Calculated properties

epsilon-tricobalt nitride, -2.25% biaxial (11-20) strain at constant perpendicular cell length / HSE06 / net magnetic moment 0.99 μB/atom
D03 triiron aluminide, biaxial ε∥ = +2.4%, (111) plane / PBEsol / net magnetic moment 1.48 μB/atom; vs observed: unstrained Fe3Al (Fm-3m): saturation moment per atom 1.3 μB
BaNiO4Sr2 (C2/c), at a pressure of 7.5 GPa / r2SCAN / net magnetic moment 0.25 μB/atom
NbS3TeV (P3m1) / HSE06+D3(BJ) / net magnetic moment 0.03 μB/atom
Hf2N4VZr (Pmmm), keeping the Hf2ZrTiN4 lattice / r2SCAN / net magnetic moment 0.27 μB/atom
CdMnO3Zn (P-3m1) / r2SCAN (remark: not the ground state) / net magnetic moment 0.83 μB/atom
VMn2 (C2/m), on the lattice of VMo2 / r2SCAN (remark: doubtful) / net magnetic moment 1.41 μB/atom
stannite-type CuInMn2Se4 (I-42m), biaxial ε∥ = -2.25%, (001) plane / r2SCAN+rVV10 / net magnetic moment 0.00 μB/atom